Calculated properties

crystal & space group & system & functional & remark & result \\
\hline
In$_{2}$GeSiO$_{7}$ & Pm & - & DFT (PBE) & - & formation energy per atom -1.85 eV/atom \\
HfZrGeTiO8 & I-4 & - & SevenNet-0 (machine-learned potential) & - & C$_{44}$ 49.71 GPa \\
Ta3Nb4N7 & I4/mmm & -2% biaxial strain in the (001) plane & DFT (PBE) & - & atomic volume 10.5 Å^3/atom \\
potassium indium cobalt fluoride K$_{2}$InCoF$_{6}$ & Fm$\bar{3}$m & - & DFT (PBE) & - & total magnetic moment per atom 0.22 μB/atom \\
cadmium tin oxide CdSnO$_{2}$ & P4/nmm & - & HSE06@PBE & - & computed bandgap energy 1.50 eV \\
Dy3Fe2Al6 & Pmmn & - & DFT (PBE) & - & formation energy per atom -0.33 eV/atom \\
cesium lithium oxide CsLiO & P6$_{3}$/mmc & - & DFT (LDA) & - & effective mass of electrons 0.46 m0 \\
ordered In$_{0.5}$Al$_{0.5}$N & R3m & - & DFT (PBEsol) & without LO-TO splitting & highest optical phonon frequency at Γ 717 cm^-1 \\